compound  space group  system  functional  remark  result
Ge-H cleavage by HF2⁻(aq) in GeH3-H  -  3 additional explicit water molecules, 1 M etchant, direct pathway without adduct formation  PBE0-D3(BJ)/SMD//B3LYP-D4  this method missed its lab check; the change with temperature is unreliable; ωB97M-V's barriers for Ge and SiGe are far above those from measured etch rates  log10(k_Eyring/s⁻¹) per bond at 80 °C with 1 mol/L etchant -6.7
diamond cubic Si  -  point defect In_Si, charge state -1  r²SCAN  -  onsite force constant Φ_ii of the indium atom along any direction 11.0 eV/Å²
MoN  Pnma  H at a vacancy trap on the N sublattice, H coordinated by 6 Mo, vacancy formation energy included, H referenced to H2 gas and removed N to elemental N  PBEsol on rescaled r2SCAN geometries  not checked against measurements; the defect's cell may have distorted, which slightly raises its energy  E_sol (no ZPE) 1.72 eV; zero-point-corrected dissolution energy (zero-point term from r²SCAN) 1.72 eV
NiO + OH dissociation channel of the isolated NiO(OH) molecule  -  -  r2SCAN-D4//ωB97X-D3(BJ)  not checked against measurements  bond dissociation energy at 0 K 3.54 eV
amorphous HfO2 between TiN(001) electrodes with 5.2 more O per nm²  -  O atom (bonded to 3 Hf at 2.13 to 2.18 Å and 1 La at 3.04 Å; bonded to the added La; 4.8 Å into the amorphous HfO2 from the electrode's outer plane) at La on Hf's site (2.9 Å into the amorphous HfO2 from the electrode's outer plane) in a stack  PBEsol ΔSCF on r2SCAN geometries  atoms' shifts narrowly missed their lab check; one small model of the interface; the stack has a lower, rebuilt form; includes a wider rearrangement of the stack; atoms move off their sites  O 1s core-level shift (CLS) referenced to the same atom in the defect-free cell 0.56 eV; initial-state term of ΔE_B(O 1s) relative to the same atom in the defect-free model 0.64 eV; contribution of final-state screening to the oxygen 1s XPS shift compared with the same atom without the defect -0.08 eV
interstitial O in a non-crystalline In-Ga-Zn mixed oxide (In:Ga:Zn = 3:2:1 by moles of metal)  -  at a site where it rests at charge 0 as a peroxide ion, with O bonded to Ga at 1.97 Å, Ga at 2.02 Å, Zn at 2.15 Å, and O bonded to In at 2.18 Å, Zn at 2.24 Å  HSE06 (relaxed in HSE06)  a learned potential made the glass; not checked against measurements, and a related check on crystals missed; one site in one model  defect correlation energy U_eff -0.38 eV
gas-phase dissociative ionization e⁻ + Zn(OtBu)2 → Zn(OtBu)⁺ + OtBu + 2 e⁻  -  -  B2GP-PLYP-D3(BJ)//ωB97X-D3(BJ)  not checked against measurements  minimum energy thermochemically required for the reaction at 0 K 11.76 eV
Ti3SiC2  P63/mmc  vacancy-mediated migration of W, on the Si sublattice, in a pair with one Si vacancy  HSE06 on r2SCAN geometries  not checked against measurements; a hybrid on so coarse a k-mesh is unreliable in a metal; activation energies built on it missed their lab check  migration barrier within the (001) plane 1.43 eV; peak energy of the highest impurity–vacancy exchange step, measured from the most strongly bound impurity–vacancy pair 1.43 eV
SiCl3CH3 adsorbed on the (111) facet of CoSi2 with Si as the terminating layer  -  -  optB88-vdW//rev-vdW-DF2  the same calculation in rev-vdW-DF2 missed its lab check on binding energies  harmonic Gibbs free energy of adsorption at 10 Pa and 200 °C 0.69 eV; harmonic Gibbs free energy of adsorption at 10 Pa and 300 °C 0.92 eV; harmonic Gibbs free energy of adsorption at 10 Pa and 400 °C 1.16 eV
gas-phase dissociative electron attachment e⁻ + GeMeF2 → GeF2 + CH3⁻  -  -  PBE0-D3(BJ)//ωB97X-D3(BJ)  not checked against measurements  minimum energy thermochemically required for the reaction at 0 K 1.15 eV
(2×1)-reconstructed Ge(100) surface with each dimer capped by one OH and one H and all OH on the same side of the row  -  band of the symmetric C-H stretch of CH3 bonded to N (mixed with the C-H stretch of CH2 bonded to C and N; 3 modes per cell) at the reacting site after the step O-H* + Hf(NEtMe)4 → O-Hf(NEtMe)3* + HNEtMe, 1.3 nm² surface cell  r2SCAN+rVV10  the product may have lower forms  harmonic wave number of the lowest-energy mode in the band 2920 cm⁻¹; harmonic vibrational frequency of the band's highest mode 2944 cm⁻¹; harmonic infrared absorption frequency for surface-normal polarisation 2942 cm⁻¹; harmonic vibrational wavenumber for polarisation in the surface plane 2928 cm⁻¹
Al(acac)(CH3)2 on the Al/Sc-terminated Al3Sc(111) surface  -  acac: acetylacetonate  rev-vdW-DF2  -  ΔZPE of adsorption -0.05 eV; net QTAIM charge on the adsorbate -2.05 e; adsorbate-induced work function change, one adsorbate per 2.03 nm² -0.33 eV; top harmonic vibrational frequency of the adsorbed species 3070 cm⁻¹
HCOOH* + Cl* → HCOO* + HCl* over Mo(110) at an Cl precoverage of 8.0 per nm²  -  supercell area of 1.12 nm²  harmonic transition-state theory on rev-vdW-DF2  this method missed its lab check on clean surfaces' barriers; the layer rearranges into a higher form than its reference, and a lower one may exist; the barrier may be far too high, as the path may not begin at the reactant's lowest pose; may be too fast, as any rise to the separated fragments isn't counted  log₁₀(k_1/s⁻¹), forward step, per site with θ = 1 for each adsorbed reactant, T = 200 °C 1.4; log₁₀(k_1/s⁻¹), forward step, per site with θ = 1 for each adsorbed reactant, T = 300 °C 3.7; log₁₀(k_1/s⁻¹), forward step, per site with θ = 1 for each adsorbed reactant, T = 400 °C 5.3
β-Si3N4(0001) with 6.0 NH2 and 6.0 NH per nm²  -  etch step (*N)2SiF2 + MeOH(g) → (*N)SiF2(OCH3) + *NH (MeOH breaking the Si-N back bond; once the site has reacted with 1 HF; the site also has a dative bond to *NH2), 1.50 nm² cell  HSE06-D3(BJ)//r2SCAN+rVV10  r2SCAN+rVV10 missed its lab check on barriers  E(TS) − E(adsorbed reactants) 1.97 eV; barrier height relative to the separated reactants 1.41 eV
zinc-blende SiC  -  point defect Ir_Si, ground-state configuration in each charge state  HSE06  not checked against measurements  formation energy change ΔE_form of the defect in charge state 0 for a -1.5% hydrostatic change in cell volume 129 meV; formation energy change ΔE_form of the defect in charge state 0 for a +1.5% hydrostatic change in cell volume -123 meV; strain-induced change in formation energy of the defect in charge state 0, most favourable orientation, (001) biaxial strain of -2% 107 meV; strain-induced change in formation energy of the defect in charge state 0, most favourable orientation, (001) biaxial strain of +2% -276 meV; strain-induced shift in formation energy for the lowest-energy defect orientation, uniaxial stress along [110], -1% strain, q = 0 28 meV; strain-induced shift in formation energy for the lowest-energy defect orientation, uniaxial stress along [110], +1% strain, q = 0 -84 meV
hexagonal La2O3  -  (Al_La–V_O) defect complex, ground-state configuration in each charge state  r²SCAN  not checked against measurements  V_rel (q = +2, E_F = VBM) -2.0 Å3; defect relaxation volume in charge state +2 at E_F = E_CBM -1.4 Å3; ∂E^f/∂ε_biax, (001) plane, tensile ε > 0, q = +2, E_F = VBM 264 meV/%; strain derivative of the defect formation energy for uniaxial stress along [100] (tensile strain positive), charge state +2, E_F at the VBM, minimum over defect orientations 1 meV/%; maximum strain derivative of the defect formation energy over orientations, uniaxial tension along [100], charge state +2, Fermi level at the VBM 79 meV/%
amorphous In-Ga oxide (In:Ga = 1:2)  -  O atom (neighbours Ga at 1.89 Å (which has 5 O), Ga at 2.07 Å (5 O), In at 2.09 Å (5 O), In at 2.22 Å (6 O); 3.97 Å from the defect) at an O vacancy (charge +2; the missing O was bonded to 2 In and 1 Ga; nearest metals Ga at 2.1 Å, In at 2.4 Å, In at 2.7 Å, Ga at 3.0 Å and Ga at 3.4 Å)  HSE06 on r2SCAN geometries  such values missed their lab check; a learned potential made the glass  oxygen-17 quadrupolar coupling C_Q 2.06 MHz; EFG asymmetry parameter η 0.53
NiCl2(10-14) with one added NiCl2 unit  -  reaction Ni* + 2 Cl* + 2 pyridine(g) → NiCl2(py)2(g) (py = pyridine) at the added Ni atom (originally bonded to 4 Cl), 1.44 nm² supercell  RPBE//r2SCAN+rVV10  not checked against measurements; a structure isn't fully relaxed; another spin state is close in energy; its electronic state is in doubt  overall reaction energy, normalised to the number of atoms removed -1.25 eV
gaseous SbCl3(NH3)  -  name: amminetrichloroantimony  binary-encounter-Bethe (BEB) theory on Hartree-Fock orbitals with an ωB97M-V threshold  not checked against measurements  electron-impact ionization rate constant (Maxwellian EEDF, T_e = 2 eV) 3.7e-16 m³/s; electron-impact ionization rate constant (Maxwellian EEDF, T_e = 3 eV) 3.3e-15 m³/s; electron-impact ionization rate constant (Maxwellian EEDF, T_e = 5 eV) 2.2e-14 m³/s; electron-impact ionization rate constant (Maxwellian EEDF, T_e = 10 eV) 1.2e-13 m³/s
InGaZnO4  P2/m  (Al_Zn–V_O) defect complex, cation-ordered cell, O site with 3 In + 1 Zn neighbours and average bond length 2.12 Å, M = 0 μB at charge +3, M = 1 μB at charge +2  HSE06  one charge is never the lowest (negative U); the pair isn't bound at some charges; from an extrapolated curve; such barriers missed their lab check, and real ones can be far lower  ΔE_b for electron capture, q = +3 (classical, from potential energy curves along the configuration coordinate) 0.02 eV; Marcus barrier for electron capture in charge state +3 0.03 eV; Marcus barrier for valence-band hole capture by the +2 charge state 0.77 eV
gaseous Rh(EtCp)2  -  name: bis(ethylcyclopentadienyl)rhodium  ωB97M-V without VV10//ωB97X-D3(BJ)  -  permanent electric dipole moment 0.53 D
intermediate of the gas-phase reaction Si(CH3)3(N(CH3)2) + Si(NH2)4 → Si(CH3)3(NH2) + Si(NH2)3(N(CH3)2)  -  singlet, with both the old and the new bonds; second reactant: a molecular model of an amino group; surface modeled: silicon nitride  PBE0-D3(BJ)//ωB97X-D3(BJ)  not checked against measurements  H − H(separated reactants) at 298 K 95.0 kJ/mol
the reaction MoI4* + Si* → MoI3* + SiI* on Si-terminated hexagonal MoSi2(10-11)  -  -  RPBE//rev-vdW-DF2  the surface itself rearranges; a lower path, on which other bonds change too, may exist  activation energy E_a (reference: reactants adsorbed separately) 0.85 eV
SiMe3Cl adsorbed on hydroxylated α-Al2O3(0001), with 15.3 bridging OH per nm²  -  molecular adsorption, coverage 0.73 nm⁻²  rev-vdW-DF2//r2SCAN+rVV10  not checked against measurements  electronic adsorption energy ΔE_ads, exothermic negative -0.49 eV